Calculated properties

* the gas-phase reaction TiCl3(OMe) → TiCl2(OMe) + Cl: a collision-limit estimate on PBE0-D3(BJ) (remark: not checked against measurements) log10 of an upper bound on the high-pressure rate constant in s⁻¹ (200 °C) -24.8, log10 of an upper bound on the high-pressure rate constant in s⁻¹ (300 °C) -17.4, log10 of an upper bound on the high-pressure rate constant in s⁻¹ (400 °C) -12.3
* c-BN:S (F-43m) with S_N on 1.56% of N sites, 1.3×10²¹ cm⁻³, periodically doped with neutral impurities, r2SCAN cell parameters from before doping, excluding SOC: HSE06 on r2SCAN geometries (remark: this method missed its lab check) Fermi level above the valence band edge 6.075 eV, optical effective mass of the electrons 0.409 m_e, unscreened plasma energy 2.12 eV
* monolayer MgBr₂ sliding on monolayer ZrSe₂ from the antiparallel AbC AcB to the antiparallel AbC BaC configuration, site order bottom to top, uppercase = anion, coherently strained layers: LDA (remark: not checked against measurements; the LDA lacks long-range dispersion) interlayer binding energy (in AbC AcB stacking) 9.29 meV/Å²
* amorphous SiO2 with 4.1 OH per nm², band of the Si-O stretch of OH bonded to Si (3 modes per cell) at the reacting site before the step O-H* + O-Hf(OH)3* → (O)2Hf(OH)2* + H2O (earlier: HfCl4 binds at O-H and loses Cl as HCl, then H2O replaces the grafted group's Cl with OH, releasing HCl (three times)), 1.5 nm² cell: r2SCAN+rVV10 (remark: one small patch, and a learned potential made the glass) mean length of the stretching bonds 1.607 Å, Cartesian force constant between the bond's two atoms (along the bond) 30.0 eV/Å², share of the named motion in the band 75 %
* single arsenic vacancy near the interface of fully strained In₀.₅Ga₀.₅As on (001)-oriented InP, 0.8 Å from interface 1 on the In₀.₅Ga₀.₅As side: HISS (remark: one site in one model; one charge is only metastable; the same calculation in HSE06 missed its lab check) transition level above valence band of In0.5Ga0.5As (+3/+1) -0.07 eV, transition level above valence band of In0.5Ga0.5As (+2/+1) -0.27 eV, transition level above valence band of In0.5Ga0.5As (+1/0) 0.86 eV, transition level above valence band of In0.5Ga0.5As (+1/-1) 0.86 eV, transition level above valence band of In0.5Ga0.5As (0/-1) 0.86 eV, transition level above valence band of In0.5Ga0.5As (-1/-2) 1.34 eV
* HCl-mediated In–O bond scission in the In₂O₃ model cluster In(OH)₂(H₂O)-OIn(OH)₂(H₂O) in water, via initial addition of the incoming ligand to the metal, 1 M etchant as a preformed complex, 3 added explicit waters: ωB97M-V/SMD//B3LYP-D4 (remark: this method missed its lab check; the metal has fewer neighbors than in many solids, so may react far more easily than its film; the metal may hold too few waters; ωB97M-V's barriers on metals are below measured ones; forms with a further bridge, which can be much lower, were left out) gas-phase electronic part of the Gibbs energy barrier at 25 °C 53.0 kJ/mol, continuum solvation part of the Gibbs energy barrier at 25 °C -20.8 kJ/mol, zero-point part of the Gibbs energy barrier at 25 °C -0.6 kJ/mol, thermal enthalpy part of the Gibbs energy barrier at 25 °C -3.2 kJ/mol, entropic (-TΔS) part of the Gibbs energy barrier at 25 °C 6.1 kJ/mol
* transition state for diffusion of H into the stepped Ir(211) surface, 15.1 atoms of H per nm² adsorbed (11 per cell), weakest-bound atom between its most favourable site at most 2.15 Å below the surface and its most favourable site 2.15–4.3 Å below, the others remaining on the surface: rev-vdW-DF2 height of H above the clean surface's top atoms -2.75 Å, distance from H to the nearest Ir 1.71 Å, distance from H to the nearest other H of the layer 3.85 Å, Bader charge of H -0.11 e
* Ru(0001), with a quarter layer of O in hcp hollows (2×2), band of the symmetric N-C stretch of CH3 bonded to N (4 modes per cell) at the reacting site after the step Hf(NMe2)4 → Hf(NMe2)3* + NMe2*, 1.0 nm² cell: PBEsol (remark: such values missed their lab check in r2SCAN+rVV10; the product may have lower forms) harmonic wavenumber (intensity-weighted mean) 968 cm-1
* amorphous ternary oxide containing indium and gallium in a mole ratio of 3 to 1, hydroxyl's O at interstitial H (charge +1): r²SCAN (remark: such values missed their lab check; a learned potential made the glass; some sites aren't minima in HSE06; some sites include a lasting rearrangement of the glass) size of the quadrupole coupling C_Q of ¹⁷O (mean over the 3 sites where it's bonded to 1 In and 1 Ga) 5.84 MHz
* tetragonal (P42/nmc) HfO2 with Ba on 3.12% of the cation sites and W on 3.12% of the cation sites, stress-free, one quasi-random Hf30BaWO64 cell: PBEsol (remark: the same calculation in r2SCAN+rVV10 missed its lab check; the tetragonal cell is distorted, and is tetragonal only on average) mean static permittivity (at fixed strain) 36.9, lowest principal static permittivity (at fixed strain) 22.0, middle principal static permittivity (at fixed strain) 40.4, highest principal static permittivity (at fixed strain) 48.3
* H-capped 4H-SiC(112̄0), neutral P atom on C's site, 1.07 nm² supercell: RPBE//r2SCAN+rVV10 (remark: r2SCAN+rVV10 missed its lab check) segregation energy from the fifth atomic layer to the top atomic layer (negative if favourable) -1.06 eV, segregation energy from the fifth atomic layer to the second atomic layer (negative if favourable) -0.37 eV, segregation energy from the fifth atomic layer to the third atomic layer (negative if favourable) -0.03 eV, segregation energy from the fifth atomic layer to the fourth atomic layer (negative if favourable) -0.02 eV, segregation energy from the fifth atomic layer to the top atomic layer, with that site's H gone to the gas as ½ H2 (negative if favourable) -2.60 eV
* Al2 Mg1 O4 [Fd3̄m], spinel-type structure, tensile loading in the [100] direction, remaining stresses relaxed to zero: r²SCAN strain energy (at 1% tensile strain) 0.5 meV/atom, strain energy (at 2.5% tensile strain) 3.2 meV/atom, strain energy (at 5% tensile strain) 12.9 meV/atom, strain energy (at 7.5% tensile strain) 28.8 meV/atom, strain energy (at 10% tensile strain) 50.5 meV/atom, strain energy (at 12.5% tensile strain) 76.9 meV/atom
* reaction of TiI₄(g) with 3 Si₂H₆(g) to give TiSi₂(s), SiI₄(g), 3 H₂(g) and 3 SiH₄(g): rev-vdW-DF2 (remark: this method missed its lab check, putting depositions too far uphill) electronic reaction energy -0.59 eV, reaction free energy with each gas at 1 bar (200 °C) -1.95 eV, reaction free energy with each gas at 1 bar (300 °C) -2.20 eV, reaction free energy with each gas at 1 bar (400 °C) -2.44 eV
* bare β-Si3N4(0001), F atom (in F2S; bonded to S; F-S 1.54 Å) of reacted SF6 (split into F2S (on N) and 4 × F (on Si)), coverage 0.67 per nm²: r2SCAN ΔSCF on r2SCAN+rVV10 geometries (remark: not checked against measurements; the surface is metastable, as it has a lower form; other products may be lower) core-level F 1s binding-energy shift (relative to F bonded to S in gaseous SF6) -1.25 eV, initial-state part of the F 1s shift (relative to F bonded to S in gaseous SF6) 0.50 eV, final-state (screening) part of the F 1s shift (relative to F bonded to S in gaseous SF6) -1.75 eV
* Si(100)-(2×1), with one OH and one H on each dimer, and every OH on the same side of the row, N atom (in C16H41HfN4; bonded to 2 C and Hf; one of 3 alike) of reacted Hf(NEt2)4 (turned into C16H41HfN4 (with H from the slab, on O)), coverage 0.42 per nm²: HSE06 ΔSCF on r2SCAN+rVV10 geometries (remark: not checked against measurements; the surface is metastable, as it has a lower form; other products may be lower) core-level N 1s binding-energy shift (relative to N bonded to 2 C and Hf in gaseous Hf(NEt2)4) -0.53 eV
* Br-covered Al(100) at a coverage of 3.1 Br atoms/nm², starting from the clean surface, reaction Br(g) → Br(surface), 1.27 nm² surface cell: rev-vdW-DF2//r2SCAN+rVV10 (remark: r2SCAN+rVV10 missed its lab check; a rebuilt layer, which a real surface needn't reach) mean reaction energy (from zero up to this coverage) -3.10 eV